Computed values

With rev-vdW-DF2, we obtain for Ru(10-11) with adsorbed NH2NH a minimum bond length from adsorbed-species nitrogen to surface ruthenium of 2.10 Å, an internal N-H bond length of the adsorbate of 1.03 Å and a r(N–N) within the adsorbate of 1.45 Å.